- Mg₂ScCr₃S₈ (01-12) surface (space group #166), outermost layer half a layer of Mg, subsurface S, from the bulk band edges: r2SCAN IP 6.13 eV
- LiMo₂SbO₈ (20-1) surface (space group #15), outermost layer O, subsurface half a layer of Sb and 2 O, from the bulk band edges: r2SCAN conduction band minimum below the vacuum level 5.05 eV